DFT results

tetragonal Cu2Pd5Hf (space group I4/mmm, No. 139) / DFT-r2SCAN / plasma frequency 2.90 eV / rms Fermi velocity 5.66 ×10⁵ m/s / resistivity times mean free path 38.3 ×10⁻¹⁶ Ω m² / lowest plasma frequency 2.66 eV / highest plasma frequency 3.34 eV / resistivity times mean free path along best axis 32.5 ×10⁻¹⁶ Ω m²
orthorhombic Mo3Ta2Ti3 (space group Immm, No. 71) / DFT-r2SCAN / plasma frequency 5.46 eV / rms Fermi velocity 3.91 ×10⁵ m/s / resistivity times mean free path 6.84 ×10⁻¹⁶ Ω m² / lowest plasma frequency 5.05 eV / highest plasma frequency 6.17 eV / resistivity times mean free path along best axis 5.23 ×10⁻¹⁶ Ω m²
tetragonal In2SrBa (space group P4/mmm, No. 123) / DFT-r2SCAN / plasma frequency 4.52 eV / rms Fermi velocity 7.65 ×10⁵ m/s / resistivity times mean free path 18.9 ×10⁻¹⁶ Ω m² / lowest plasma frequency 3.20 eV / highest plasma frequency 5.06 eV / resistivity times mean free path along best axis 14.8 ×10⁻¹⁶ Ω m²
orthorhombic In3ZnSc2 (space group Fmmm, No. 69) / DFT-r2SCAN / plasma frequency 3.74 eV / rms Fermi velocity 4.92 ×10⁵ m/s / resistivity times mean free path 18.4 ×10⁻¹⁶ Ω m² / lowest plasma frequency 3.71 eV / highest plasma frequency 3.77 eV / resistivity times mean free path along best axis 17.9 ×10⁻¹⁶ Ω m²
rhombohedral Fe9Ta2Hf (space group R-3m, No. 166) / DFT-r2SCAN / plasma frequency 2.66 eV / rms Fermi velocity 2.68 ×10⁵ m/s / resistivity times mean free path 20.0 ×10⁻¹⁶ Ω m² / lowest plasma frequency 2.21 eV / highest plasma frequency 2.86 eV / resistivity times mean free path along best axis 17.4 ×10⁻¹⁶ Ω m²
rhombohedral Co14Cr3Pr2 (space group R-3m, No. 166) / DFT-r2SCAN / plasma frequency 1.91 eV / rms Fermi velocity 1.32 ×10⁵ m/s / resistivity times mean free path 22.1 ×10⁻¹⁶ Ω m² / lowest plasma frequency 1.87 eV / highest plasma frequency 1.99 eV / resistivity times mean free path along best axis 20.0 ×10⁻¹⁶ Ω m²
LaEuPd2 (space group Amm2) / DFT-r2SCAN / plasma frequency 3.71 eV / rms Fermi velocity 4.23 ×10⁵ m/s / resistivity times mean free path 16.3 ×10⁻¹⁶ Ω m² / lowest plasma frequency 3.29 eV / highest plasma frequency 4.08 eV / resistivity times mean free path along best axis 13.5 ×10⁻¹⁶ Ω m²
tetragonal Mo3W2Ta (space group P4/mmm, No. 123) / DFT-r2SCAN / plasma frequency 6.77 eV / rms Fermi velocity 8.10 ×10⁵ m/s / resistivity times mean free path 9.09 ×10⁻¹⁶ Ω m² / lowest plasma frequency 6.46 eV / highest plasma frequency 6.92 eV / resistivity times mean free path along best axis 8.93 ×10⁻¹⁶ Ω m²
orthorhombic IrZrMg (space group Pnma, No. 62) / DFT-r2SCAN / plasma frequency 3.90 eV / rms Fermi velocity 4.32 ×10⁵ m/s / resistivity times mean free path 14.6 ×10⁻¹⁶ Ω m² / lowest plasma frequency 3.21 eV / highest plasma frequency 4.22 eV / resistivity times mean free path along best axis 12.6 ×10⁻¹⁶ Ω m²
BaAu2GaSn (space group P4/nmm) / DFT-r2SCAN / plasma frequency 4.59 eV / rms Fermi velocity 6.47 ×10⁵ m/s / resistivity times mean free path 16.1 ×10⁻¹⁶ Ω m² / lowest plasma frequency 3.86 eV / highest plasma frequency 4.92 eV / resistivity times mean free path along best axis 13.3 ×10⁻¹⁶ Ω m²
Pd8Zn2P (space group P4/mmm) / DFT-r2SCAN / plasma frequency 4.40 eV / rms Fermi velocity 4.50 ×10⁵ m/s / resistivity times mean free path 13.4 ×10⁻¹⁶ Ω m² / lowest plasma frequency 4.26 eV / highest plasma frequency 4.48 eV / resistivity times mean free path along best axis 13.2 ×10⁻¹⁶ Ω m²
Mg4Zn (space group I4/m) / DFT-r2SCAN / plasma frequency 7.56 eV / rms Fermi velocity 11.0 ×10⁵ m/s / resistivity times mean free path 9.99 ×10⁻¹⁶ Ω m² / lowest plasma frequency 6.98 eV / highest plasma frequency 8.61 eV / resistivity times mean free path along best axis 8.16 ×10⁻¹⁶ Ω m²
tetragonal Pt4Pd5Si4 (space group I4/m, No. 87) / DFT-r2SCAN / plasma frequency 3.86 eV / rms Fermi velocity 6.22 ×10⁵ m/s / resistivity times mean free path 21.7 ×10⁻¹⁶ Ω m² / lowest plasma frequency 3.28 eV / highest plasma frequency 4.82 eV / resistivity times mean free path along best axis 14.9 ×10⁻¹⁶ Ω m²
trigonal InRh3Y2 (space group P-3m1, No. 164) / DFT-r2SCAN / plasma frequency 2.94 eV / rms Fermi velocity 4.38 ×10⁵ m/s / resistivity times mean free path 27.5 ×10⁻¹⁶ Ω m² / lowest plasma frequency 2.86 eV / highest plasma frequency 2.98 eV / resistivity times mean free path along best axis 26.7 ×10⁻¹⁶ Ω m²
TlSe-type InGaSe2 (space group I4/mcm) / r2SCAN+rVV10 / plasma frequency 1.69 eV / rms Fermi velocity 6.22 ×10⁵ m/s / resistivity times mean free path 120 ×10⁻¹⁶ Ω m² / lowest plasma frequency 1.35 eV / highest plasma frequency 2.21 eV / resistivity times mean free path along best axis 89.2 ×10⁻¹⁶ Ω m²
orthorhombic In7Cu2La3 (space group Cmmm, No. 65) / DFT-r2SCAN / plasma frequency 3.68 eV / rms Fermi velocity 4.93 ×10⁵ m/s / resistivity times mean free path 19.5 ×10⁻¹⁶ Ω m² / lowest plasma frequency 1.98 eV / highest plasma frequency 4.42 eV / resistivity times mean free path along best axis 14.6 ×10⁻¹⁶ Ω m²